DFT results

compound, symmetry, method, result
Eu2SeI2, R-3m, r²SCAN+rVV10, "sizes of spin moments (with spin-orbit coupling, Eu) 6.84 μB; net spin moment (with spin-orbit coupling) 13.96 μB per formula unit"
MnAgTl2Cl5, Cmc21, r²SCAN+U+rVV10, "sizes of spin moments (with spin-orbit coupling, Mn) 4.51 μB"
MnEuTeO6, P312, r²SCAN+U, "sizes of spin moments (with spin-orbit coupling, Eu) 6.20 μB; sizes of spin moments (with spin-orbit coupling, Mn) 3.19 μB; net spin moment (with spin-orbit coupling) 9.98 μB per formula unit"
Sr2CeNpP4, P2/m, r²SCAN+rVV10, "sizes of spin moments (with spin-orbit coupling, Np) 2.83 μB"
Tutton salt Tl2Co(SeO4)2·6H2O, -, r²SCAN+U, "sizes of spin moments (with spin-orbit coupling, Co) 2.64 μB; net spin moment (with spin-orbit coupling) 3.00 μB per formula unit"
wurtz-stannite SnMnAg2S4, -, r²SCAN, "sizes of spin moments (with spin-orbit coupling, Mn) 4.18 μB"
UCr2Li3S6, C2/m, r²SCAN, "sizes of spin moments (with spin-orbit coupling, Cr) 3.08 μB; sizes of spin moments (with spin-orbit coupling, U) 2.00 μB; net spin moment (with spin-orbit coupling) 8.88 μB per formula unit"
EuRa6Cl2F12, P-6, r²SCAN, "sizes of spin moments (with spin-orbit coupling, Eu) 6.70 μB; net spin moment (with spin-orbit coupling) 6.98 μB per formula unit"
Ra2Cu2CmNbO8, P4/mmm, r²SCAN, "sizes of spin moments (with spin-orbit coupling, Cu) 0.49 μB; sizes of spin moments (with spin-orbit coupling, Cm) 6.30 μB"
ThMn2O6, C2/m, r²SCAN+U, "sizes of spin moments (with spin-orbit coupling, Mn) 2.57 μB"
PdAuF4, C2/c, r²SCAN, "sizes of spin moments (with spin-orbit coupling, Pd) 0.85 μB"
Rb3Mg2NpS6, C2/m, r²SCAN+rVV10, "sizes of spin moments (with spin-orbit coupling, Np) 2.19 μB"
NiPt5Cu6, Immm, r²SCAN, "sizes of spin moments (with spin-orbit coupling, Ni) 0.75 μB; net spin moment (with spin-orbit coupling) 1.04 μB per formula unit"
PuPaMgO6, P-31c, r²SCAN, "sizes of spin moments (with spin-orbit coupling, Pu) 2.54 μB; net spin moment (with spin-orbit coupling) 2.83 μB per formula unit"
MnZn2TeO6, C2/c, r²SCAN+U, "sizes of spin moments (with spin-orbit coupling, Mn) 4.20 μB"
GdPb2SbO6, C2/m, r²SCAN, "sizes of spin moments (with spin-orbit coupling, Gd) 6.81 μB; net spin moment (with spin-orbit coupling) 6.97 μB per formula unit"
Na3Ca2UTe6, C2/m, r²SCAN+rVV10, "sizes of spin moments (with spin-orbit coupling, U) 1.53 μB"
Pt2Eu5, C2/c, r²SCAN, "sizes of spin moments (with spin-orbit coupling, Eu) 6.81 μB; net spin moment (with spin-orbit coupling) 36.22 μB per formula unit"
Au4AgV, Pmmm, r²SCAN, "sizes of spin moments (with spin-orbit coupling, V) 2.31 μB"
UKCs2Cl6, Fm-3m, r²SCAN+U, "sizes of spin moments (with spin-orbit coupling, U) 2.60 μB; net spin moment (with spin-orbit coupling) 2.90 μB per formula unit"
KTlPaI6, P-31c, r²SCAN+rVV10, "sizes of spin moments (with spin-orbit coupling, Pa) 0.96 μB"
Cr2Pd9Sn, P4/mmm, r²SCAN, "sizes of spin moments (with spin-orbit coupling, Cr) 3.41 μB"
Ba4NpHf3O12, Im-3m, r²SCAN, "sizes of spin moments (with spin-orbit coupling, Np) 2.40 μB"
Nb2WMn, P4/mmm, r²SCAN, "sizes of spin moments (with spin-orbit coupling, Mn) 2.85 μB"